DFT results

CHNH* → CNH* + H* on the Al-terminated Al$_3$Ta(110) surface was studied in rev-vdW-DF2 (remark: not checked against measurements), where its ΔE$_{rxn}$ (species adsorbed separately) equals 0.92 eV. Within optB88-vdW//r2SCAN+rVV10, the reaction [C6H17N2Si]* + Ru(PhEt)(Et-chd) → [C6H17N2Si]Ru(PhEt)* + Et-chd (Ru(PhEt)(Et-chd) = (1-ethyl-1,4-cyclohexadiene)(ethylbenzene)ruthenium) at a full inhibitor layer of bis(dimethylamino)dimethylsilane (bound by SiMe2(NMe2)2 → SiC6H17N2* + ½ H2; 1.9 per nm²) on Ru (0001), bare (slab cell with a surface area of 1.57 nm²) (remark: not checked against measurements) is found to have a reaction energy with the products still adsorbed, referenced to the separated reactants of 0.82 eV. The reaction SiH3* → SiH2* + H* (decomposition of an adsorbed fragment; the group's H moves to a surface Ge atom that is three or more bonds from its site, and its Si atom bonds to a surface Ge atom that is two bonds from its site) at the two atoms of one dimer (Ge-SiH3 and Ge-H) on otherwise bare Si(001)-2×1 with a single-atomic-layer Ge termination (lateral cell area of 2.36 nm²) was studied in RPBE//r2SCAN+rVV10 (remark: not checked against measurements), where its ΔE$_r$ to the product at the lowest-energy site found equals -0.03 eV. C$_2$H$_4$(ads) → 2 CH$_2$(ads) on RuAl(100) with Al termination was studied in optB88-vdW//rev-vdW-DF2 (remark: not checked against measurements), where its ΔE$_{rxn}$ (species adsorbed separately) equals 0.66 eV.